crystal, symmetry, case, theory, remark, result
Mn0.5Cr0.5As, "P63/mmc, No. 194", configurationally random alloy, DFT-r2SCAN, -, mean absolute spin magnetic moment within Mn atomic spheres 3.76 Bohr magnetons; mean absolute spin magnetic moment within Cr atomic spheres 3.10 Bohr magnetons; mean absolute spin magnetic moment within As atomic spheres 0.20 Bohr magnetons
LaO9Sb3, "Cmcm, No. 63", Mg on the La site (Mg_{La}), r2SCAN with HSE06 band edges, further charges may be stable, N_unpaired (q = 0) 1; N_unpaired (q = -1) 0.00
B2Cd2O5, "P-1, No. 2", interstitial Cd (Cd_{i}), r2SCAN with HSE06 band edges, further charges may be stable, "PL FWHM (300 K, hole capture, initial charge 0) 0.60 eV"
N2SrZn2, "P-3m1, No. 164", "(0001) surface plane, outermost layer Zn, subsurface N", DFT-r2SCAN, -, "calculated Eg,surf 0.94 eV"
HfVSi, P4/nmm, "(101) surface, ending in half a plane of Hf over V", DFT-r2SCAN, -, WF 3.44 eV
MgZn3S4, I-42m, "F on S's site, in the growth that favours it most", r2SCAN with HSE06 band edges, further charges may be stable, "E_f(q = +1, EF = E_VBM) -0.26 eV; E_f(q = -1, EF = E_VBM) 5.21 eV"
C2ReU, "Pnma, No. 62", "(111) surface plane, outermost layer C (out of UC), subsurface U, Re, C, Re, U (out of UC) and 4 C", DFT-r2SCAN, -, E_surf 2.03 J/m2
Mo2Nb2W3, "R-3m, No. 166", "(10-17) surface plane, outermost layer Mo2Nb2W3, subsurface Mo2Nb2W3", DFT-r2SCAN, -, E_surf 3.09 J/m2